Crystal & Case & Functional & Remark & Result \\
\hline
amorphous In-Ga oxide (In:Ga = 1:2) & Ga atom (bonded to 4 O at 1.80 to 1.88 Å), defect-free, quenched sample 8 & HSE06 on r²SCAN geometries & such values missed their lab check; a learned potential made the glass & ⁷¹Ga QCC (C_Q) 22.7 MHz \\
amorphous mixed oxide of indium, gallium and zinc in the atomic proportions 2:3:1 & Ga atom (bonded to 4 O; to 5 O without the defect; 3.70 Å from the defect) at interstitial H (charge -1; as a hydroxyl; nearest metals Ga at 2.3 Å, Zn at 2.5 Å, Zn at 2.8 Å, Ga at 2.9 Å and In at 2.9 Å) & DFT (r2SCAN) & such values missed their lab check; a learned potential made the glass; it may ionize in a larger cell; metals trap two of the electrons, and in HSE06 such forms are almost never as stable as charge +1 & ⁷¹Ga QCC (C_Q) -24.6 MHz; quadrupolar asymmetry parameter η$_Q$ 0.78 \\
amorphous mixed oxide of indium, gallium and zinc in the atomic proportions 1:4:1 & Ga atom (with a share of the trapped electrons; neighbours O at 1.91, 1.95 and 1.95 Å; nearest metal Ga at 2.48 Å; 4.45 Å from the defect) at an O vacancy holding one H (charge -1; as H on metal; the missing O was bonded to 1 In and 3 Ga; nearest metals Ga at 1.8 Å, Ga at 2.0 Å, In at 2.5 Å, Ga at 2.5 Å and Ga at 3.1 Å) & HSE06 on r²SCAN geometries & such values missed their lab check; a learned potential made the glass; metals trap two of the electrons, and in HSE06 such forms are almost never as stable as charge +1 & ⁷¹Ga QCC (C_Q) -27.1 MHz; quadrupolar asymmetry parameter η$_Q$ 0.51 \\
amorphous In-Ga oxide (In:Ga = 3:1) & Ga atom (bonded to 4 O; 2.73 Å from the defect) at interstitial H (charge -1; as a hydroxyl; nearest metals Ga at 2.7 Å, Ga at 2.7 Å, In at 2.8 Å, In at 2.8 Å and Ga at 3.2 Å) & HSE06 on r²SCAN geometries & such values missed their lab check; a learned potential made the glass; metals trap two of the electrons, and in HSE06 such forms are almost never as stable as charge +1; includes a lasting rearrangement of the glass & ⁷¹Ga QCC (C_Q) -13.1 MHz \\
amorphous mixed oxide of indium, gallium and zinc in the atomic proportions 3:2:1 & Ga atom (bonded to 5 O at 1.87 to 2.01 Å), defect-free quenched configuration #5 & HSE06 on r²SCAN geometries & such values missed their lab check; a learned potential made the glass & ⁷¹Ga QCC (C_Q) -11.6 MHz \\
amorphous Ga-Zn mixed oxide with a molar Ga-to-Zn ratio of 5:1 & Ga atom (bonded to 5 O; 2.18 Å from the defect) at an O vacancy holding one H (charge +1; as H on metal; the missing O was bonded to 2 Ga and 1 Zn; nearest metals Ga at 1.8 Å, Ga at 2.2 Å, Zn at 2.4 Å, Ga at 2.9 Å and Ga at 3.1 Å) & LAK on r²SCAN geometries & such values missed their lab check; a learned potential made the glass & ⁷¹Ga QCC (C_Q) 25.2 MHz \\
amorphous Ga-Zn oxide (Ga:Zn = 1:2) & Ga atom (bonded to 4 O; 3.40 Å from the defect) at interstitial H (charge -1; as a hydroxyl; nearest metals Zn at 2.4 Å, Zn at 2.4 Å, Zn at 2.7 Å, Zn at 2.9 Å and Ga at 3.3 Å) & HSE06 on r²SCAN geometries & such values missed their lab check; a learned potential made the glass; metals trap two of the electrons, and in HSE06 such forms are almost never as stable as charge +1; includes a lasting rearrangement of the glass & ⁷¹Ga QCC (C_Q) -9.2 MHz \\
amorphous mixed oxide of indium, gallium and zinc in the atomic proportions 1:3:6 & Ga atom (bonded to 4 O; 3.56 Å from the defect) at an O vacancy (charge +2; the missing O was bonded to 1 Ga and 3 Zn; nearest metals Ga at 2.0 Å, Zn at 2.1 Å, Zn at 2.7 Å, Zn at 2.8 Å and Ga at 3.4 Å) & DFT (r2SCAN) & such values missed their lab check; a learned potential made the glass & ⁷¹Ga QCC (C_Q) 10.8 MHz; quadrupolar asymmetry parameter η$_Q$ 0.30 \\
amorphous mixed oxide of indium, gallium and zinc in the atomic proportions 1:2:1 & Ga atom (bonded to 4 O; 3.93 Å from the defect) at interstitial H (charge +1; as a hydroxyl; nearest metals Ga at 2.4 Å, Ga at 2.5 Å, In at 2.6 Å, Ga at 2.7 Å and In at 3.0 Å) & LAK on r²SCAN geometries & such values missed their lab check; a learned potential made the glass & ⁷¹Ga QCC (C_Q) 14.5 MHz \\
amorphous In-Ga-Zn oxide (In:Ga:Zn = 2:1:3) & Ga atom (bonded to 4 O; 2.58 Å from the defect) at interstitial H (charge +1; as a hydroxyl; nearest metals In at 2.6 Å, Ga at 2.6 Å, In at 2.7 Å, In at 3.1 Å and In at 3.2 Å) & DFT (r2SCAN) & such values missed their lab check; a learned potential made the glass; includes a lasting rearrangement of the glass & ⁷¹Ga QCC (C_Q) 8.2 MHz; quadrupolar asymmetry parameter η$_Q$ 0.74 \\
amorphous Ga-Zn mixed oxide with a molar Ga-to-Zn ratio of 2:1 & Ga atom (bonded to 4 O; 3.67 Å from the defect) at an O vacancy holding two H (charge +2; as one H on metal and a hydroxyl; the missing O was bonded to 2 Ga and 1 Zn; nearest metals Ga at 1.8 Å, Ga at 1.9 Å, Zn at 3.2 Å, Ga at 3.4 Å and Ga at 3.5 Å) & HSE06 on r²SCAN geometries & such values missed their lab check; a learned potential made the glass & ⁷¹Ga QCC (C_Q) -16.8 MHz \\
amorphous In-Ga oxide (In:Ga = 1:5) & Ga atom (bonded to 4 O at 1.84 to 1.87 Å), defect-free, quenched sample 7 & DFT (r2SCAN) & such values missed their lab check; a learned potential made the glass & ⁷¹Ga QCC (C_Q) -10.8 MHz; quadrupolar asymmetry parameter η$_Q$ 0.72 \\